First-principles data

At the RPBE//rev-vdW-DF2 level, the reaction CH3CCH3* → CH3CCH2* + H* on Ni/Si-terminated NiSi(010) (axes b < a < c) (remark: not checked against measurements) shows a surface reaction energy ΔE, each adsorbate in its own cell of 0.08 eV. According to optB88-vdW//rev-vdW-DF2, the reaction Cu(hfac)(vtms)* + O* → Cu(vtms)* + CF3C(O)2CHC(CF3)O* on Cu(111) (hfac: hexafluoroacetylacetonate, vtms: vinyltrimethylsilane, SiC5H12) (remark: this method puts whole depositions too far uphill) has a surface reaction energy ΔE, each adsorbate in its own cell of 0.33 eV. According to RPBE//rev-vdW-DF2, the reaction SiH3CH3* → CH3* + SiH3* on Si-terminated CoSi2(111) precovered with 1.3 iPr-amd per nm² (1.49 nm² cell, iPr-amd: N,N'-diisopropylacetamidinate) (remark: not checked against measurements) has a surface reaction energy ΔE, each adsorbate in its own cell of 0.17 eV. At the RPBE//rev-vdW-DF2 level, the reaction Hf(CH3O)(MeCp)2(CH3)* → Hf(MeCp)2(CH3)* + CH3O* on Hf/N-terminated HfN(100) (remark: this method puts whole depositions too far uphill) shows a surface reaction energy ΔE, each adsorbate in its own cell of 0.13 eV. According to optB88-vdW//rev-vdW-DF2, bond scission in AlH(CH3)2* to give AlH(CH3)* and CH3* on Al-terminated Al3Ta(110) with a pre-existing Ta adlayer of 17.9 atoms per nm² (supercell area of 1.4 nm²) (remark: this method puts whole depositions too far uphill; it may split as it lands; an adsorbed state may be short-lived) has a surface reaction energy ΔE, each adsorbate in its own cell of -0.60 eV. At the r2SCAN on r2SCAN+rVV10 geometries level, the reaction Zr-O + HBr → Zr-Br + H-O of one molecule with one Zr-O bond in amorphous Zr2Al2O7 network (at a single 2.17 Å bond chosen to give a low transition state and a low product, with the attacked Zr bonded to 7 O and the departing O bonded to 1 Al and 2 Zr at 99° and 138° to the bond) (remark: the same calculation in r2SCAN+rVV10 missed its lab check on reaction energies; a learned potential made the glass; other bonds change too; the search is unsure in glasses with a metal; the molecule falls apart with no barrier; the attacked bond doesn't fully break) shows an energy of the product minus that of the free molecule plus the empty glass of 0.22 eV. At the rev-vdW-DF2 level, the reaction Ru(acac)2(CO)2* + O* → Ru(CH3C(O)CHC(CH2)O)(acac)(CO)2* + OH* on Ru(10-15) (acac: acetylacetonate) (remark: this method puts whole depositions too far uphill) shows a surface reaction energy ΔE, each adsorbate in its own cell of -1.55 eV. According to optB88-vdW//rev-vdW-DF2, the elementary step CH2CC* + * → CH2* + C2* on Al-terminated Ni2Al3(10-11) (remark: not checked against measurements) has a surface reaction energy ΔE, each adsorbate in its own cell of 0.14 eV. At the r2SCAN+rVV10//rev-vdW-DF2 level, the reaction W(C6H6)* + O* → W(cyclo[CCHCHCHCHCH])* + OH* on W(110) (remark: this method puts whole depositions too far uphill; an adsorbate's ring lies on the surface, and has nearly left its metal) shows a surface reaction energy ΔE, each adsorbate in its own cell of 0.74 eV. At the ωB97M-V//r2SCAN+rVV10 level, the ligand transfer F* + SiCl(CH3)3 → Cl* + SiF(CH3)3, which hands Cl to a top Ga atom (originally bonded to 5 F) on GaF3(01-12) slab at its fivefold-coordinated site (2.01 nm² supercell) (remark: not checked against measurements; the ligand ends on another atom) shows an E(separated products) − E(most strongly bound state found) of 1.56 eV. At the HSE06-D3(BJ)//r2SCAN+rVV10 level, the ligand transfer F* + B(NMe2)3 → NMe2* + BF(NMe2)2, which hands NMe2 to a top Zn atom (originally bonded to 4 F and 1 O) on fluorinated wurtzite ZnO (10-10) surface with an F coverage of 11.9 nm⁻² (1.34 nm² supercell) (remark: not checked against measurements; other bonds change too; the product has a lower form; the surface is metastable, as it has a lower form) shows a ΔEr from isolated reactants to desorbed products of 0.21 eV and an energy change on desorption of the gaseous product of 1.12 eV. At the RPBE//r2SCAN+rVV10 level, the etch step (*N)2Si(OH)2 + H2O(g) + H2O(g) → (*N)Si(OH)3 + *NH + H2O(g) (H2O breaking the Si-N back bond, with a second H2O as the proton's relay; once the site has reacted with 1 H2O; the site also has a dative bond to *NH2) on β-Si3N4(0001) with a mixed termination of 6.0 NH2 nm⁻² and 6.0 NH nm⁻² (cell area 1.50 nm²) (remark: not checked against measurements; includes the relief of any strain from the step before; other bonds change too) shows a relative energy of the separated products (separated reactants = 0) of -1.07 eV and a reaction energy from separated reactants to adsorbed products of -1.44 eV. According to RPBE//rev-vdW-DF2, the reaction SiI2* → SiI* + I* on Si-terminated NbSi2(10-12) precovered with 15.6 Si per nm² (1.53 nm² cell) (remark: not checked against measurements; the surface itself rearranges; the layer rearranges into a lower form than its reference; an adsorbed state may be short-lived; the layer has a lower arrangement that the search missed; the layer is metastable) has a surface reaction energy ΔE, each adsorbate in its own cell of -0.55 eV. At the rev-vdW-DF2 level, the reaction HCOOH* → HCOO* + H* on Mo(110) precovered with 10.7 CO per nm² (1.12 nm² cell) (remark: not checked against measurements) shows a surface reaction energy ΔE, each adsorbate in its own cell of -0.89 eV. At the RPBE//r2SCAN+rVV10 level, the reaction O-H* + Hf(NMe2)4 → O-Hf(NMe2)3* + HNMe2 (first ligand exchange) on hydroxylated β-Ga2O3(010), with 5.8 terminal OH and 5.8 bridging OH per nm² (1.37 nm² cell) (remark: not checked against measurements; a surface atom is also pulled from its site; other bonds change too) shows a reaction energy after desorption of the gaseous product, relative to the separated reactants of -0.03 eV and a ΔE_des of the gaseous product of -0.19 eV. At the rev-vdW-DF2//r2SCAN+rVV10 level, the etch step COF2(g) → COF (on 1 Al and 1 O) + F (on 1 Al), with the surface's O-Al parted (COF2 breaking its C-F bond) on amorphous Al2O3 (bare surface) (cell area 1.11 nm²) (remark: not checked against measurements; one patch of a glass that a learned potential made) shows a reaction energy ΔEr (product relative to isolated reactants) of -1.57 eV.